Simulation summary

Task: estimate the r2SCAN+rVV10 result for a vacuum-separated ZrO2 (101) slab containing 8 cation planes and constructed from the non-centrosymmetric orthorhombic structure (space group Pca2_1) (bulk P along [001], NH3 surface density of 1 per 37 Å² on each of the two faces) (remark: not checked against measurements; it may have no barrier to the lower form; only metastable).
Answer: relative polar displacement (film center/bulk, along P_bulk) 31 %, magnitude of the in-plane cation off-centering relative to the anions at the slab center 0.091 Å and surface-normal component of the polar displacement at mid-thickness (cations vs. anions, toward the positive face) 0.037 Å

Task: estimate the r2SCAN+rVV10 result for a vacuum-separated HfO2 (111) slab containing 3 cation planes and constructed from the non-centrosymmetric orthorhombic structure (space group Pca2_1) (c as the polar axis, unpassivated) (remark: not checked against measurements).
Answer: relative polar displacement (film center/bulk, along P_bulk) 72 %, magnitude of the in-plane cation off-centering relative to the anions at the slab center 0.211 Å and surface-normal component of the polar displacement at mid-thickness (cations vs. anions, toward the positive face) 0.064 Å